First-principles data

DFT (r2SCAN) gives Ca2PdH6 [I4/mmm, tetragonal] a reflectance at 450 nm of 31 %, a reflectance at 550 nm of 62 %, a reflectance at 633 nm of 64 % and a reflectance at 650 nm of 64 %. DFT (r2SCAN) predicts that PtSiBi [C2/m, monoclinic] has a reflectance at 450 nm of 53 %, a reflectance at 550 nm of 57 %, a reflectance at 633 nm of 56 % and a reflectance at 650 nm of 57 %. DFT (r2SCAN) gives LaMgCu2Zn [I-4m2, tetragonal] a reflectance at 450 nm of 52 %, a reflectance at 550 nm of 66 %, a reflectance at 633 nm of 61 % and a reflectance at 650 nm of 61 %. DFT (r2SCAN) gives Ca5Mg [P4/mmm, tetragonal] a reflectance at 450 nm of 58 %, a reflectance at 550 nm of 73 %, a reflectance at 633 nm of 77 % and a reflectance at 650 nm of 77 %. DFT (r2SCAN) predicts that Mg2Pt2In [P4/mbm, tetragonal] has a reflectance at 450 nm of 62 %, a reflectance at 550 nm of 69 %, a reflectance at 633 nm of 75 % and a reflectance at 650 nm of 76 %. DFT (r2SCAN) gives Mg3Ag6Ga2 [C2/m, monoclinic] a reflectance at 450 nm of 74 %, a reflectance at 550 nm of 72 %, a reflectance at 633 nm of 72 % and a reflectance at 650 nm of 73 %. r²SCAN+U gives CrReO4 [C2/m, monoclinic] a reflectance at 450 nm of 28 %, a reflectance at 550 nm of 30 %, a reflectance at 633 nm of 32 % and a reflectance at 650 nm of 31 %. DFT (r2SCAN) predicts that La2Rh4GaGe3 [P-4m2] has a reflectance at 450 nm of 47 %, a reflectance at 550 nm of 47 %, a reflectance at 633 nm of 50 % and a reflectance at 650 nm of 50 %. DFT (r2SCAN) predicts that Nd2Ni12P7 [P-6, hexagonal] has a reflectance at 450 nm of 41 %, a reflectance at 550 nm of 46 %, a reflectance at 633 nm of 50 % and a reflectance at 650 nm of 50 %. DFT (r2SCAN) predicts that Ca3Ga3Al2 [Cmcm, orthorhombic] has a reflectance at 450 nm of 58 %, a reflectance at 550 nm of 57 %, a reflectance at 633 nm of 58 % and a reflectance at 650 nm of 58 %. DFT (r2SCAN) gives TaSi [P213, cubic] a reflectance at 450 nm of 46 %, a reflectance at 550 nm of 49 %, a reflectance at 633 nm of 50 % and a reflectance at 650 nm of 50 %. DFT (r2SCAN) predicts that AcTiAsO2 [Cmcm, orthorhombic] has a reflectance at 450 nm of 38 %, a reflectance at 550 nm of 32 %, a reflectance at 633 nm of 32 % and a reflectance at 650 nm of 32 %. DFT (r2SCAN) predicts that LaNi3Ga2 [P6/mmm, hexagonal] has a reflectance at 450 nm of 46 %, a reflectance at 550 nm of 44 %, a reflectance at 633 nm of 55 % and a reflectance at 650 nm of 57 %. DFT (r2SCAN) gives CaSc2Ni3 [P4/mmm] a reflectance at 450 nm of 40 %, a reflectance at 550 nm of 42 %, a reflectance at 633 nm of 49 % and a reflectance at 650 nm of 52 %. r²SCAN+rVV10 predicts that AuAsTe4 [C2/m] has a reflectance at 450 nm of 80 %, a reflectance at 550 nm of 83 %, a reflectance at 633 nm of 88 % and a reflectance at 650 nm of 88 %. DFT (r2SCAN) predicts that CeMnSi2 [Cmcm, orthorhombic] has a reflectance at 450 nm of 49 %, a reflectance at 550 nm of 49 %, a reflectance at 633 nm of 48 % and a reflectance at 650 nm of 48 %. DFT (r2SCAN) predicts that Pd3Zn2Al [P-3m1, trigonal] has a reflectance at 450 nm of 38 %, a reflectance at 550 nm of 56 %, a reflectance at 633 nm of 76 % and a reflectance at 650 nm of 79 %. DFT (r2SCAN) predicts that Zr4CuGe [I422, tetragonal] has a reflectance at 450 nm of 50 %, a reflectance at 550 nm of 51 %, a reflectance at 633 nm of 54 % and a reflectance at 650 nm of 55 %. r²SCAN+rVV10 predicts that GeIrSe4 [C2/m] has a reflectance at 450 nm of 37 %, a reflectance at 550 nm of 37 %, a reflectance at 633 nm of 36 % and a reflectance at 650 nm of 36 %. DFT (r2SCAN) predicts that Nb3SiB [Cmcm, orthorhombic] has a reflectance at 450 nm of 48 %, a reflectance at 550 nm of 50 %, a reflectance at 633 nm of 52 % and a reflectance at 650 nm of 52 %. DFT (r2SCAN) predicts that Hf4RhIr2 [R-3m] has a reflectance at 450 nm of 36 %, a reflectance at 550 nm of 46 %, a reflectance at 633 nm of 51 % and a reflectance at 650 nm of 53 %. DFT (r2SCAN) gives SrPtIn5 [P4/mmm] a reflectance at 450 nm of 65 %, a reflectance at 550 nm of 68 %, a reflectance at 633 nm of 72 % and a reflectance at 650 nm of 72 %. r²SCAN+rVV10 gives CuSbSe3 [Cmc21, orthorhombic] a reflectance at 450 nm of 31 %, a reflectance at 550 nm of 25 %, a reflectance at 633 nm of 36 % and a reflectance at 650 nm of 38 %. DFT (r2SCAN) predicts that Hf2NbAl [P4/mmm, tetragonal] has a reflectance at 450 nm of 57 %, a reflectance at 550 nm of 53 %, a reflectance at 633 nm of 56 % and a reflectance at 650 nm of 56 %. DFT (r2SCAN) predicts that HfTi2V [P4/mmm, tetragonal] has a reflectance at 450 nm of 47 %, a reflectance at 550 nm of 48 %, a reflectance at 633 nm of 49 % and a reflectance at 650 nm of 50 %. DFT (r2SCAN) gives Sr4PdPt [P4/mmm, tetragonal] a reflectance at 450 nm of 38 %, a reflectance at 550 nm of 74 %, a reflectance at 633 nm of 68 % and a reflectance at 650 nm of 67 %. DFT (r2SCAN) gives YMgPdAu [F-43m] a reflectance at 450 nm of 33 %, a reflectance at 550 nm of 62 %, a reflectance at 633 nm of 81 % and a reflectance at 650 nm of 82 %. DFT (r2SCAN) predicts that HfRhCuZn [I-4m2, tetragonal] has a reflectance at 450 nm of 45 %, a reflectance at 550 nm of 52 %, a reflectance at 633 nm of 55 % and a reflectance at 650 nm of 55 %. DFT (r2SCAN) gives Sr2Ru2Si2C [C2/m, monoclinic] a reflectance at 450 nm of 41 %, a reflectance at 550 nm of 42 %, a reflectance at 633 nm of 42 % and a reflectance at 650 nm of 41 %. DFT (r2SCAN) predicts that Ba2Ru3B5 [C2, monoclinic] has a reflectance at 450 nm of 42 %, a reflectance at 550 nm of 44 %, a reflectance at 633 nm of 42 % and a reflectance at 650 nm of 41 %. DFT (r2SCAN) predicts that LaY2MgAu4 [R-3m] has a reflectance at 450 nm of 43 %, a reflectance at 550 nm of 62 %, a reflectance at 633 nm of 69 % and a reflectance at 650 nm of 70 %. DFT (r2SCAN) predicts that Mg5CuAg2 [Pbam] has a reflectance at 450 nm of 79 %, a reflectance at 550 nm of 82 %, a reflectance at 633 nm of 83 % and a reflectance at 650 nm of 83 %.